1. Sc$_3$RhCu$_2$ (space group P-3m1, no. 164), (10-10) slab, thickness t = 11.8 Å: vdW-DF3-opt2 (remark: doubtful: it includes the strain energy of another functional's geometry) surface formation energy 1.73 J/m2
2. ScAg$_3$P$_2$O$_8$ (space group C2/m, no. 12): HSE12s computed bandgap 3.62 eV
3. PdNiIn2 (space group Fm-3m), neutral Pd-on-Ni antisite, 32-atom cell, from the pure elements: MACE-MPA-0 (machine-learned potential) energy of formation -0.90 eV
4. K4SrCd3Bi4 (space group I-42m): PET-OMAD-S (machine-learned potential) G$_H$ 8.57 GPa, VRH Young's modulus 22.04 GPa, highest Γ-point phonon frequency of the simulation cell 148.0 cm⁻¹, ΔH$_{mix}$ relative to KSrBi (P4/nmm) and KCdBi (P4/nmm) 2.111 meV/atom, ν$_{VRH}$ 0.287, longitudinal wave speed c$_L$ in a polycrystal 2.273 km s⁻¹